crystal & space group & method & result \\
\hline
RhLiRb$_{2}$Cl$_{6}$ & P$\bar{3}$m1 & HSE06@PBE & computed smallest direct gap 3.427 eV \\
Al$_{4}$B$_{4}$P$_{5}$As$_{3}$ & P3m1 & MACE-MPA-0 (machine-learned potential) & volume 16.9 Å³ per atom \\